Relaxed structures from a DFT study of a regular Si-Si bond near the interface of SiO2 on Si0.75Ge0.25(001) strained to Si

They can include metastable forms and reference structures, such as a clean host or a free molecule. Learned potentials proposed many of the starting structures, and made any amorphous part.

A reaction's end (Ge20H8O69SSi113), relaxed in r2SCAN:
211
Lattice="10.8886 0 0 0 10.8886 0 0.5327 0.1803 30.2467" pbc="T T T"
O 2.821 8.189 0.147
O 8.335 2.703 0.238
Si 4.396 4.11 0.638
Si 1.661 7.097 0.589
Si 3.942 9.312 0.622
Si 1.289 1.267 0.701
Si 9.146 9.096 0.741
Si 7.254 1.562 0.75
Si 9.453 3.771 0.825
Si 7.458 7.371 0.751
Si 2.811 5.41 1.844
Si 5.587 8.196 1.932
Si 2.836 0.034 1.963
Si 5.689 2.766 2.043
Si 8.331 5.518 1.954
Si 0.102 8.2 1.958
Si 8.295 10.845 2.083
Si 0.055 2.599 2.167
Si 4.21 6.769 3.249
Si 4.224 1.399 3.315
Si 1.505 4.063 3.311
Si 1.478 9.549 3.334
Si 7.009 4.146 3.385
Si 9.708 6.8 3.364
Si 6.859 9.545 3.396
Si 9.62 1.271 3.507
Si 2.879 8.167 4.642
Si 2.885 2.755 4.699
Ge 0.146 5.406 4.75
Ge 5.543 5.442 4.731
Si 8.305 8.183 4.697
Si 8.32 2.751 4.766
Ge 0.133 10.817 4.83
Ge 5.518 10.906 4.776
Ge 1.529 1.391 6.139
Si 4.2 4.074 6.144
Ge 1.545 6.829 6.116
Ge 6.954 6.836 6.132
Si 4.166 9.494 6.125
Ge 6.941 1.405 6.162
Si 9.67 4.054 6.166
Si 9.619 9.472 6.177
Si 0.136 2.723 7.545
Si 5.559 2.752 7.535
Si 2.879 5.443 7.528
Si 8.313 5.425 7.507
Si 11.014 8.149 7.517
Si 5.555 8.191 7.514
Si 2.858 10.867 7.514
Si 8.303 10.883 7.532
Si 4.197 1.373 8.855
Si 9.649 1.367 8.903
Si 1.523 4.067 8.882
Si 6.96 4.079 8.884
Si 4.216 6.827 8.895
Si 9.662 6.786 8.866
Si 1.493 9.509 8.869
Si 6.928 9.532 8.882
Si 8.31 8.159 10.204
Si 2.893 2.731 10.252
Si 8.31 2.743 10.279
Ge 5.585 5.435 10.272
Ge 11.013 5.402 10.261
Si 2.86 8.195 10.261
Ge 5.537 10.906 10.258
Ge 11.017 10.86 10.273
Si 9.627 9.469 11.617
Ge 1.545 1.371 11.669
Ge 6.902 1.414 11.692
Si 4.231 4.059 11.669
Si 9.664 4.062 11.693
Ge 1.526 6.788 11.666
Ge 6.987 6.827 11.677
Si 4.173 9.564 11.668
Si 8.262 10.822 12.948
Si 11.051 2.721 13.038
Si 2.922 5.411 13.048
Si 10.958 8.112 13
Si 5.561 8.225 12.976
Si 5.544 2.787 13.15
Si 8.342 5.432 13.084
Si 2.872 10.905 13.124
Si 9.624 1.288 14.236
Si 4.278 6.856 14.345
Si 1.443 9.436 14.319
Si 1.567 4.051 14.409
Si 6.923 9.515 14.366
Si 6.98 4.141 14.496
Si 9.66 6.803 14.48
Si 4.192 1.425 14.551
Si 10.902 10.75 15.583
Si 8.389 2.661 15.68
Si 2.836 8.133 15.676
Ge 11.1 5.422 15.805
Ge 5.766 5.738 15.849
Si 8.266 8.203 15.778
Ge 5.656 10.924 15.814
Si 3.017 2.96 15.966
O 1.037 0.876 16.361
Si 10.073 3.638 16.968
Si 4.07 9.602 16.975
Si 7.309 1.177 17.125
Si 4.193 4.606 17.09
Si 1.809 6.587 17.128
Si 9.397 9.755 17.052
H 3.087 10.624 17.413
Si 0.781 2.018 17.481
O 2.298 2.621 17.465
Ge 6.933 7.2 17.501
O 8.373 10.917 17.627
O 3.015 5.614 17.664
H 9.612 4.019 18.314
O 6.775 2.017 18.42
O 4.995 3.991 18.365
O 9.969 8.963 18.37
O 1.091 7.23 18.455
Si 5.371 8.636 18.641
O 11.128 1.273 18.816
Si 6.297 3.402 19.11
O 7.525 4.47 19.159
O 9.583 6.417 19.185
Si 10.592 7.692 19.158
H 2.239 8.827 19.321
Si 7.997 6.024 19.375
O 6.002 9.91 19.494
O 4.893 7.539 19.784
S 2.78 9.977 19.752
Si 10.793 1.368 20.392
O 5.81 3.087 20.604
O 10.957 8.233 20.643
O 9.193 1.33 20.718
O 0.583 2.733 20.897
O 7.766 6.32 20.97
H 2.549 9.668 21.037
Si 5.616 10.46 20.98
O 4.563 0.801 21.082
O 0.47 10.932 21.137
O 3.205 3.001 21.233
Si 4.654 7.686 21.387
Si 4.662 2.371 21.48
O 6.936 0.208 21.633
O 1.602 5.056 21.603
Si 10.747 9.511 21.622
O 3.112 7.31 21.717
Si 8.506 0.363 21.839
Si 1.738 3.431 21.779
O 5.053 9.198 21.84
O 9.154 9.76 21.783
O 5.562 6.662 22.238
Si 7.063 6.1 22.417
Si 2.361 6.135 22.539
O 7.023 4.539 22.875
O 5.154 2.591 23.009
O 0.595 9.206 23.015
O 8.766 0.991 23.299
O 1.46 2.925 23.285
O 3.467 5.273 23.347
O 1.371 6.783 23.627
O 7.789 6.954 23.589
Si 6.197 3.518 23.837
H 1.957 3.294 24.024
Si 0.652 8.11 24.194
O 10.065 7.702 24.636
Si 8.082 1.212 24.739
O 7.171 2.548 24.684
O 5.355 4.41 24.896
Si 3.918 5.135 24.883
Si 8.591 7.198 24.973
O 7.19 10.789 25.133
O 1.432 8.729 25.446
O 2.756 4.198 25.533
O 4.015 6.586 25.572
O 9.296 1.443 25.78
O 8.678 5.785 25.774
O 7.93 8.35 25.909
O 5.42 8.838 25.944
Si 6.871 9.555 26.143
H 2.882 10.664 26.17
O 0.745 2.7 26.386
Si 4.529 7.673 26.657
Si 2.168 9.485 26.669
Si 2.026 3.577 26.835
Si 10.149 2.241 26.889
O 9.348 3.608 27.252
Si 8.95 5.183 27.252
O 3.238 8.416 27.297
O 3.1 2.63 27.579
O 6.917 10.194 27.638
O 5.269 4.167 27.655
O 1.618 4.809 27.789
O 5.398 6.848 27.759
O 1.074 9.962 27.765
O 10.164 6.038 27.935
O 5.36 1.458 27.966
O 10.356 1.201 28.12
O 7.589 5.355 28.097
Si 4.555 2.83 28.251
Si 6.003 5.457 28.338
Si 6.148 0.244 28.71
Si 0.576 5.543 28.778
Si 11.021 10.769 28.801
O 9.91 9.749 29.407
O 1.379 6.745 29.502
O 5.101 10.203 29.528
H 7.707 7.326 29.561
O 7.221 0.946 29.687
O 4.412 3.12 29.84
O 10.931 4.456 29.841
O 5.734 5.383 29.941
H 2.337 2.391 29.955
O 0.969 0.324 30.108

A reaction's end (Ge20H8O69SSi113), relaxed in r2SCAN:
211
Lattice="10.8886 0 0 0 10.8886 0 0.5327 0.1803 30.2467" pbc="T T T"
O 2.839 8.227 0.137
O 8.35 2.74 0.237
Si 4.431 4.134 0.625
Si 1.682 7.132 0.582
Si 3.959 9.349 0.615
Si 1.306 1.31 0.693
Si 7.276 1.591 0.746
Si 7.479 7.404 0.749
Si 9.173 9.123 0.741
Si 9.461 3.809 0.835
Si 2.84 5.443 1.824
Si 5.609 8.237 1.924
Si 2.856 0.074 1.951
Si 5.715 2.798 2.042
Si 8.348 5.557 1.961
Si 0.129 8.233 1.959
Si 8.323 10.879 2.075
Si 0.077 2.642 2.161
Si 4.233 6.808 3.234
Si 4.246 1.435 3.308
Si 1.532 4.106 3.299
Si 1.505 9.59 3.325
Si 7.03 4.182 3.384
Si 9.733 6.838 3.364
Si 6.885 9.583 3.388
Si 9.642 1.313 3.495
Si 2.909 8.209 4.631
Si 2.911 2.799 4.689
Ge 0.179 5.448 4.743
Ge 5.566 5.486 4.719
Si 8.334 8.226 4.692
Ge 5.546 0.058 4.769
Si 8.349 2.792 4.76
Ge 0.161 10.867 4.81
Ge 1.551 1.438 6.125
Si 4.228 4.119 6.13
Ge 1.577 6.874 6.108
Ge 6.979 6.876 6.12
Si 4.195 9.536 6.118
Ge 6.972 1.446 6.154
Si 9.7 4.098 6.157
Si 9.656 9.528 6.157
Si 0.168 2.774 7.536
Si 5.591 2.802 7.517
Si 2.915 5.491 7.517
Si 8.342 5.472 7.494
Si 0.164 8.214 7.496
Si 5.587 8.231 7.506
Si 2.881 10.916 7.497
Si 8.345 10.929 7.52
Si 4.22 1.427 8.825
Si 9.687 6.863 8.826
Si 9.684 1.419 8.896
Si 1.555 4.123 8.868
Si 6.989 4.124 8.874
Si 4.252 6.867 8.893
Si 1.536 9.556 8.868
Si 6.973 9.571 8.86
Ge 5.569 0.062 10.199
Si 2.935 2.791 10.235
Ge 11.053 5.508 10.204
Si 8.337 8.198 10.205
Si 8.339 2.794 10.27
Ge 5.621 5.477 10.277
Si 2.913 8.245 10.265
Ge 11.053 10.909 10.263
Ge 1.604 1.415 11.643
Si 9.695 4.19 11.612
Si 9.652 9.523 11.604
Si 4.276 9.599 11.649
Ge 6.895 1.45 11.652
Si 4.257 4.114 11.68
Ge 1.558 6.851 11.662
Ge 7.018 6.863 11.698
Si 11.112 2.877 12.892
Si 8.24 10.854 12.909
Si 11.005 8.196 12.998
Si 5.628 8.268 13.031
Si 5.571 2.816 13.146
Si 2.966 5.494 13.059
Si 8.381 5.473 13.104
Si 2.988 10.948 13.074
Si 9.587 1.508 13.958
Si 1.57 9.508 14.266
Si 1.611 4.092 14.365
Si 4.294 6.938 14.414
Si 7.007 4.139 14.508
Si 9.717 6.866 14.476
Si 7.012 9.532 14.454
Si 4.266 1.428 14.575
Si 10.956 0.138 15.123
Si 8.425 2.621 15.663
Ge 11.143 5.459 15.745
H 9.863 10.194 15.72
Si 2.807 8.183 15.792
Si 3.012 2.953 15.928
Ge 5.769 5.717 15.859
Si 8.362 8.186 15.902
Ge 5.694 10.898 15.902
O 0.735 1.218 16.129
Si 10.01 3.77 16.919
Si 4.186 4.574 17.086
Si 4.098 9.595 17.115
Si 7.437 1.07 17.179
Si 1.765 6.553 17.208
Si 0.688 2.166 17.437
O 2.263 2.596 17.403
Si 9.417 9.464 17.529
S 0.669 9.665 17.499
Ge 7.012 7.053 17.552
O 3.011 5.58 17.676
O 8.506 10.827 17.764
H 3.276 10.596 17.856
H 9.402 4.211 18.17
O 5.005 3.885 18.319
O 6.846 1.935 18.433
O 0.924 6.945 18.562
Si 5.419 8.48 18.659
O 11.129 1.411 18.797
H 0.895 9.674 18.825
O 9.418 8.496 18.878
Si 6.261 3.277 19.125
O 7.466 4.339 19.311
Si 10.493 7.361 19.415
Si 7.968 5.869 19.497
O 9.596 6.019 19.538
O 5.968 9.773 19.539
O 4.758 7.46 19.778
Si 10.824 1.214 20.364
O 5.72 2.938 20.588
O 9.233 1.1 20.706
O 11.044 7.987 20.809
O 0.591 10.67 20.831
O 7.583 6.347 21.009
Si 5.595 10.32 21.026
O 4.553 0.663 21.087
O 0.55 2.493 21.097
O 3.151 2.858 21.298
Si 4.501 7.583 21.381
Si 4.612 2.228 21.505
Si 10.878 9.378 21.63
O 1.5 4.887 21.684
O 2.961 7.185 21.667
O 6.967 10.842 21.686
O 4.878 9.1 21.821
Si 8.538 0.196 21.873
Si 1.702 3.273 21.902
O 9.302 9.655 21.893
O 5.399 6.587 22.273
Si 6.913 6.066 22.454
Si 2.252 6.03 22.551
O 6.933 4.489 22.845
O 5.146 2.465 23.02
O 0.763 9.215 23.036
O 8.752 0.944 23.283
O 1.505 2.802 23.43
O 3.395 5.216 23.357
O 1.288 6.707 23.65
O 7.598 6.917 23.65
Si 6.155 3.447 23.825
H 1.973 3.253 24.141
Si 0.607 8.072 24.174
O 9.942 7.759 24.395
Si 8.095 1.198 24.731
O 7.176 2.528 24.671
O 5.307 4.341 24.877
Si 3.898 5.12 24.877
Si 8.544 7.203 24.93
O 7.211 10.78 25.146
O 4.054 6.585 25.528
O 1.258 8.58 25.546
O 2.739 4.222 25.574
O 8.756 5.806 25.736
O 9.318 1.462 25.754
O 7.942 8.339 25.927
O 5.431 8.85 25.949
H 2.78 10.56 25.978
Si 6.887 9.55 26.158
O 0.755 2.713 26.426
Si 4.53 7.675 26.631
Si 2.107 9.431 26.629
Si 10.148 2.255 26.886
Si 2.037 3.584 26.878
O 9.346 3.625 27.239
Si 8.979 5.208 27.223
O 3.222 8.406 27.249
O 3.126 2.631 27.591
O 5.295 4.18 27.641
O 6.942 10.194 27.651
O 1.653 4.813 27.842
O 5.383 6.858 27.75
O 1.108 10.006 27.767
O 5.399 1.476 27.946
O 10.194 6.054 27.915
O 7.604 5.408 28.042
O 10.334 1.208 28.114
Si 4.588 2.842 28.244
Si 6.022 5.478 28.316
Si 6.175 0.264 28.706
Si 0.592 5.576 28.787
Si 11.035 10.796 28.797
O 9.941 9.761 29.406
O 1.385 6.791 29.498
O 5.115 10.238 29.521
H 7.736 7.351 29.559
O 7.243 0.972 29.685
O 4.455 3.133 29.834
O 10.931 4.505 29.853
O 5.777 5.398 29.923
H 2.36 2.438 29.952
O 0.977 0.376 30.098

A reaction's end (Ge20H8O69SSi113), relaxed in HSE06:
211
Lattice="10.8886 0 0 0 10.8886 0 0.5327 0.1803 30.2467" pbc="T T T"
O 2.833 8.186 0.174
O 8.335 2.708 0.269
Si 4.408 4.118 0.647
Si 1.674 7.093 0.61
Si 3.952 9.308 0.643
Si 1.295 1.259 0.714
Si 7.258 1.561 0.767
Si 7.472 7.372 0.781
Si 9.162 9.099 0.76
Si 9.454 3.77 0.853
Si 2.827 5.414 1.862
Si 2.835 0.024 1.979
Si 8.335 5.516 1.981
Si 0.11 8.195 1.974
Si 5.596 8.195 1.951
Si 5.69 2.764 2.053
Si 8.301 10.846 2.096
Si 0.063 2.593 2.178
Si 4.223 1.399 3.322
Si 1.514 4.061 3.317
Si 4.217 6.772 3.265
Si 1.482 9.543 3.349
Si 7.008 4.143 3.397
Si 9.713 6.801 3.379
Si 6.866 9.546 3.406
Si 9.623 1.271 3.518
Si 2.888 2.756 4.706
Ge 5.545 5.441 4.743
Si 2.885 8.166 4.654
Si 8.31 8.184 4.704
Si 8.323 2.752 4.773
Ge 0.154 5.403 4.755
Ge 0.134 10.814 4.839
Ge 5.52 10.908 4.781
Ge 1.531 1.393 6.144
Ge 1.548 6.828 6.124
Ge 6.957 6.838 6.138
Si 4.169 9.497 6.131
Ge 6.941 1.406 6.167
Si 4.2 4.073 6.151
Si 9.673 4.055 6.17
Si 9.618 9.472 6.185
Si 0.136 2.725 7.547
Si 5.558 2.753 7.537
Si 2.88 5.442 7.533
Si 8.316 5.425 7.508
Si 11.014 8.149 7.519
Si 5.555 8.194 7.518
Si 2.861 10.868 7.517
Si 8.304 10.883 7.535
Si 4.196 1.378 8.855
Si 9.647 1.37 8.901
Si 1.522 4.069 8.882
Si 6.961 4.079 8.88
Si 4.214 6.831 8.894
Si 9.66 6.789 8.865
Si 1.494 9.509 8.864
Si 6.928 9.534 8.882
Si 2.893 2.736 10.248
Si 8.308 8.161 10.2
Si 8.307 2.745 10.274
Ge 5.584 5.436 10.265
Ge 11.011 5.407 10.258
Si 2.857 8.198 10.257
Ge 5.535 10.91 10.255
Ge 11.017 10.861 10.264
Si 9.626 9.472 11.608
Ge 1.543 1.372 11.66
Ge 6.899 1.419 11.69
Si 4.227 4.066 11.664
Si 9.657 4.066 11.683
Ge 1.522 6.794 11.665
Ge 6.981 6.831 11.671
Si 4.166 9.568 11.66
Si 8.262 10.821 12.936
Si 11.044 2.725 13.019
Si 2.921 5.421 13.043
Si 10.953 8.12 12.996
Si 5.55 8.229 12.964
Si 5.535 2.791 13.141
Si 8.335 5.434 13.072
Si 2.868 10.907 13.115
Si 9.621 1.296 14.218
Si 4.266 6.875 14.345
Si 1.438 9.447 14.314
Si 6.919 9.513 14.345
Si 1.559 4.052 14.384
Si 4.187 1.424 14.538
Si 6.969 4.149 14.48
Si 9.647 6.808 14.464
Si 10.885 10.755 15.567
Si 8.377 2.663 15.65
Si 2.828 8.153 15.684
Ge 11.094 5.425 15.772
Ge 5.756 5.747 15.836
Si 8.241 8.193 15.764
Ge 5.653 10.915 15.791
Si 3.002 2.963 15.938
O 1.003 0.861 16.386
Si 10.054 3.65 16.933
Si 4.066 9.626 16.989
Si 9.374 9.748 17.02
Si 7.302 1.179 17.095
Si 4.176 4.608 17.064
Si 1.793 6.587 17.11
O 2.28 2.626 17.43
H 3.13 10.696 17.401
Si 0.76 2.038 17.465
Ge 6.91 7.202 17.499
O 2.999 5.614 17.637
O 8.368 10.922 17.595
O 4.98 3.984 18.331
H 9.582 4.041 18.272
O 9.96 8.953 18.326
O 6.764 2.025 18.382
O 1.057 7.219 18.428
Si 5.354 8.642 18.653
O 11.155 1.328 18.836
H 2.106 9.051 18.971
Si 6.274 3.397 19.084
O 7.498 4.466 19.147
Si 10.565 7.689 19.137
O 9.556 6.417 19.167
Si 7.978 6.015 19.372
H 2.576 10.898 19.396
O 5.973 9.92 19.496
O 4.915 7.54 19.803
S 2.718 9.7 19.965
Si 10.78 1.412 20.405
O 5.772 3.071 20.568
O 10.915 8.242 20.615
O 9.185 1.367 20.726
O 0.56 2.77 20.927
O 7.767 6.292 20.97
Si 5.619 10.461 20.989
O 4.545 0.784 21.066
O 0.47 10.967 21.11
O 3.181 2.977 21.246
Si 4.681 7.689 21.408
Si 4.644 2.355 21.468
O 6.941 0.222 21.617
O 1.615 5.066 21.622
Si 10.768 9.533 21.585
O 3.145 7.297 21.724
O 9.173 9.789 21.75
Si 8.509 0.375 21.833
Si 1.73 3.445 21.803
O 5.083 9.198 21.856
O 5.592 6.675 22.26
Si 7.083 6.09 22.427
Si 2.374 6.148 22.552
O 7.014 4.533 22.883
O 5.159 2.576 22.985
O 0.585 9.221 22.989
O 8.759 0.98 23.302
O 1.453 2.943 23.307
O 3.464 5.279 23.367
O 1.384 6.816 23.625
O 7.833 6.931 23.59
Si 6.186 3.501 23.829
H 1.938 3.316 24.047
Si 0.662 8.145 24.177
O 10.086 7.728 24.647
Si 8.083 1.209 24.741
O 7.16 2.533 24.673
O 5.335 4.37 24.896
Si 3.918 5.127 24.897
Si 8.619 7.205 24.976
O 7.2 10.79 25.155
O 1.447 8.783 25.415
O 2.743 4.213 25.552
O 4.047 6.573 25.582
O 9.299 1.465 25.771
O 8.718 5.802 25.789
O 7.935 8.352 25.901
O 5.43 8.834 25.967
Si 6.879 9.553 26.157
H 2.902 10.682 26.205
O 0.752 2.697 26.407
Si 4.534 7.668 26.667
Si 2.174 9.496 26.665
Si 10.15 2.243 26.891
Si 2.029 3.577 26.854
O 9.359 3.613 27.259
Si 8.967 5.188 27.263
O 3.231 8.407 27.279
O 3.116 2.64 27.586
O 5.295 4.161 27.669
O 6.916 10.194 27.652
O 1.617 4.794 27.819
O 5.391 6.843 27.778
O 1.073 9.955 27.762
O 5.361 1.457 27.998
O 10.175 6.033 27.964
O 10.347 1.184 28.107
O 7.598 5.371 28.091
Si 4.566 2.835 28.266
Si 6.015 5.458 28.348
Si 6.155 0.243 28.73
Si 0.583 5.537 28.807
Si 11.025 10.765 28.799
O 9.927 9.747 29.428
O 1.395 6.73 29.529
H 7.726 7.317 29.594
O 5.118 10.203 29.557
O 7.227 0.946 29.705
O 4.408 3.141 29.848
O 10.931 4.463 29.875
H 2.376 2.387 29.991
O 5.756 5.38 29.95
O 0.979 0.341 30.091

A reaction's end (Ge20H8O69SSi113), relaxed in HSE06:
211
Lattice="10.8886 0 0 0 10.8886 0 0.5327 0.1803 30.2467" pbc="T T T"
O 2.845 8.221 0.167
O 8.345 2.742 0.268
Si 4.437 4.144 0.635
Si 1.689 7.126 0.602
Si 3.963 9.343 0.639
Si 1.305 1.299 0.703
Si 7.274 1.589 0.763
Si 7.488 7.404 0.779
Si 9.18 9.125 0.76
Si 9.457 3.808 0.859
Si 2.852 5.447 1.844
Si 5.613 8.235 1.944
Si 2.848 0.063 1.968
Si 8.347 5.554 1.987
Si 0.131 8.227 1.973
Si 5.71 2.795 2.05
Si 8.324 10.879 2.09
Si 0.082 2.636 2.17
Si 4.24 1.433 3.315
Si 1.537 4.101 3.305
Si 4.236 6.81 3.252
Si 1.504 9.582 3.341
Si 7.024 4.177 3.396
Si 9.734 6.838 3.377
Si 6.888 9.582 3.4
Si 9.643 1.314 3.506
Si 2.91 8.208 4.644
Si 2.912 2.798 4.696
Ge 0.183 5.444 4.748
Ge 5.565 5.484 4.731
Si 8.336 8.226 4.7
Ge 5.545 0.059 4.774
Si 8.348 2.792 4.767
Ge 0.159 10.865 4.819
Ge 1.551 1.438 6.131
Si 4.225 4.117 6.138
Ge 1.576 6.871 6.116
Ge 6.98 6.877 6.127
Si 4.195 9.537 6.125
Ge 6.97 1.445 6.16
Si 9.7 4.099 6.161
Si 9.652 9.527 6.166
Si 0.165 2.775 7.538
Si 5.589 2.802 7.521
Si 2.915 5.488 7.523
Si 8.345 5.472 7.497
Si 0.162 8.214 7.498
Si 5.586 8.233 7.51
Si 2.883 10.916 7.501
Si 8.342 10.928 7.525
Si 4.218 1.43 8.828
Si 9.683 6.868 8.827
Si 9.681 1.421 8.893
Si 1.552 4.122 8.87
Si 6.991 4.123 8.871
Si 4.25 6.869 8.893
Si 1.537 9.554 8.864
Si 6.97 9.572 8.864
Ge 5.566 0.065 10.202
Si 2.932 2.792 10.234
Ge 11.052 5.514 10.2
Si 8.333 8.2 10.206
Si 8.337 2.794 10.265
Ge 5.623 5.478 10.269
Si 2.913 8.248 10.261
Ge 11.053 10.909 10.254
Ge 1.604 1.408 11.638
Si 9.688 4.194 11.6
Si 9.652 9.528 11.597
Si 4.269 9.6 11.65
Ge 6.896 1.454 11.654
Si 4.258 4.117 11.671
Ge 1.559 6.856 11.658
Ge 7.011 6.864 11.696
Si 11.108 2.88 12.869
Si 8.246 10.857 12.907
Si 2.975 5.503 13.046
Si 11.002 8.203 12.987
Si 5.621 8.271 13.029
Si 5.564 2.819 13.139
Si 8.376 5.471 13.093
Si 2.98 10.942 13.078
Si 9.578 1.535 13.951
Si 1.613 4.092 14.326
Si 1.55 9.515 14.276
Si 4.277 6.956 14.416
Si 7.018 9.528 14.442
Si 6.991 4.151 14.495
Si 9.709 6.874 14.45
Si 4.266 1.423 14.567
Si 10.913 0.138 15.109
Si 8.399 2.63 15.647
Ge 11.153 5.467 15.691
H 9.836 10.196 15.722
Ge 5.77 5.741 15.85
Si 2.781 8.193 15.806
Si 3.003 2.962 15.894
Si 8.371 8.192 15.887
Ge 5.699 10.889 15.892
O 0.692 1.126 16.219
Si 9.99 3.803 16.862
Si 4.188 4.57 17.056
Si 4.107 9.586 17.114
Si 7.449 1.059 17.172
Si 1.76 6.53 17.193
H 1.141 10.661 17.205
Si 0.652 2.211 17.432
O 2.229 2.611 17.351
Ge 7.029 7.059 17.549
Si 9.464 9.472 17.497
O 3.011 5.566 17.651
O 8.542 10.829 17.733
S 0.707 9.548 17.79
H 3.304 10.605 17.849
H 9.41 4.275 18.115
O 5.013 3.853 18.264
O 6.853 1.919 18.424
O 0.884 6.873 18.529
Si 5.426 8.478 18.665
O 11.114 1.485 18.807
O 9.404 8.411 18.779
Si 6.259 3.266 19.099
O 7.464 4.326 19.274
Si 10.484 7.336 19.403
Si 7.966 5.849 19.5
O 5.966 9.779 19.53
O 9.589 5.998 19.582
O 4.776 7.464 19.792
Si 10.823 1.249 20.374
O 5.698 2.96 20.559
O 9.232 1.134 20.715
O 11.038 8.015 20.764
O 0.596 10.728 20.859
O 7.551 6.313 21.002
Si 5.596 10.336 21.012
O 4.559 0.68 21.059
O 0.538 2.535 21.105
O 3.142 2.864 21.295
Si 4.513 7.604 21.392
Si 4.604 2.24 21.484
Si 10.885 9.404 21.586
O 1.513 4.904 21.704
O 2.978 7.192 21.673
O 6.97 10.852 21.665
O 4.873 9.127 21.813
O 9.303 9.665 21.84
Si 8.54 0.203 21.859
Si 1.701 3.289 21.909
O 5.418 6.639 22.307
Si 6.915 6.074 22.467
Si 2.263 6.049 22.564
O 6.905 4.504 22.87
O 5.145 2.466 22.994
O 0.749 9.221 23
O 8.746 0.914 23.288
O 1.513 2.811 23.432
O 3.403 5.239 23.374
O 7.649 6.911 23.641
O 1.298 6.735 23.651
Si 6.137 3.438 23.825
H 1.961 3.269 24.148
Si 0.617 8.105 24.159
O 9.965 7.786 24.432
Si 8.091 1.193 24.728
O 7.166 2.515 24.651
O 5.275 4.296 24.892
Si 3.892 5.114 24.894
Si 8.565 7.215 24.937
O 7.206 10.785 25.169
O 1.294 8.644 25.505
O 2.71 4.24 25.582
O 4.077 6.567 25.553
O 9.312 1.48 25.745
O 8.776 5.824 25.751
O 7.937 8.346 25.922
O 5.432 8.844 25.971
H 2.815 10.595 26.039
Si 6.883 9.552 26.171
O 0.757 2.705 26.444
Si 4.532 7.669 26.648
Si 2.12 9.449 26.635
Si 10.143 2.254 26.884
Si 2.032 3.585 26.888
O 9.352 3.63 27.239
Si 8.989 5.213 27.231
O 3.216 8.397 27.245
O 3.139 2.647 27.588
O 5.321 4.176 27.66
O 6.929 10.196 27.664
O 5.379 6.854 27.774
O 1.099 9.995 27.768
O 1.644 4.796 27.868
O 10.202 6.048 27.936
O 5.391 1.478 27.986
O 7.613 5.421 28.045
O 10.319 1.191 28.099
Si 4.592 2.852 28.259
Si 6.034 5.479 28.33
Si 6.174 0.263 28.729
Si 0.593 5.568 28.811
Si 11.03 10.791 28.794
O 9.947 9.759 29.426
O 1.397 6.773 29.524
H 7.747 7.341 29.592
O 5.125 10.237 29.554
O 7.244 0.969 29.704
O 4.437 3.162 29.842
O 10.923 4.513 29.884
O 5.796 5.396 29.937
H 2.393 2.422 29.979
O 0.974 0.389 30.086
